We ran DFT (r2SCAN) on the (001) surface of perovskite yttrium chromite (thickness t = 7.8 Å) (remark: not the ground state) and found that its maximum atom-resolved spin moment is 2.819 Bohr magnetons.

We ran hybrid DFT (HSE06) on S on the Cl site (S$_{\mathrm{Cl}}$) in a sheet of Cl1 Li1 O2 (1 out of 8) (remark: doubtful: two programs disagree under PBEsol) and found that its maximum atom-resolved spin moment is 0.361 Bohr magnetons.

We ran r2SCAN+rVV10 on a neutral vacancy on the Co sublattice (V$_{\mathrm{Co}}$) in heterogenite (HCoO$_{2}$) [R$\bar{3}$m] (64-atom supercell) (remark: doubtful: the cell's symmetry or starting geometry may have kept it from a lower structure) and found that its maximum atom-resolved spin moment is 0.272 Bohr magnetons.

We ran DFT (r2SCAN) on the (101) surface of tetragonal La$_{3}$Cr$_{2}$N$_{6}$ (lanthanum chromium nitride) [I4/mmm] (thickness t = 7.5 Å) (remark: doubtful) and found that its maximum atom-resolved spin moment is 1.769 Bohr magnetons.

When Ge on the As site (Ge$_{\mathrm{As}}$) in rhombohedral As2 Ba1 O11 Ta2 [R$\bar{3}$m] (12.5% Ge substitution) is calculated with hybrid DFT (HSE06) (remark: doubtful: the cell's symmetry or starting geometry may have kept it from a lower structure), the maximum atom-resolved spin moment is 0.655 Bohr magnetons.

When a neutral Bi vacancy (site 1 of 2) in RbKSn2Bi2 [P3m1] (24-atom cell) is calculated with r2SCAN+rVV10, the maximum atom-resolved spin moment is 0.141 Bohr magnetons.

When the (001) surface of Ti2VO6 [Pnnm] (12.4 Å film) is calculated with DFT (r2SCAN), the maximum atom-resolved spin moment is 0.793 Bohr magnetons.

We ran TASK on huntite-type ErAl$_{3}$B$_{4}$O$_{12}$ and found that its maximum atom-resolved spin moment is 2.881 Bohr magnetons.

We ran vdW-DF-C09 on trigonal CaMn$_{2}$I$_{6}$ (calcium manganese iodide) [P$\bar{3}$1m] and found that its maximum atom-resolved spin moment is 4.474 Bohr magnetons.

We ran hybrid DFT (HSE06) on orthorhombic RbVSe$_{2}$ (rubidium vanadium selenide) [Fddd] and found that its maximum atom-resolved spin moment is 1.867 Bohr magnetons.

When the (001) surface of monoclinic iron(II) niobate [C2/m] (thickness t = 6.0 Å) is calculated with hybrid DFT (HSE06), the maximum atom-resolved spin moment is 3.522 Bohr magnetons.

We ran AM05 on monoclinic In$_{2}$MnHf$_{2}$S$_{6}$ (indium manganese hafnium sulfide) [C2/m] and found that its maximum atom-resolved spin moment is 4.207 Bohr magnetons.